CdZn$_4$Cl$_{10}$ [P4$_2$/n]; r2SCAN+rVV10; volume per atom 24.5 Å³ per atom